Calculated properties

Calculations on largely disordered Tl3Ti on amorphous HfO2 with 7 O/nm² between them with DFT-r2SCAN (remark: a learned potential made the glass; this method failed its lab check) yield a Φm,eff of 4.389 eV.

Calculations on a crystalline ScZrN2/a-HfO2 gate stack, with 4.5 O/nm² at the interface with DFT-r2SCAN (remark: a learned potential made the glass; this method failed its lab check) yield a Φm,eff of 4.395 eV.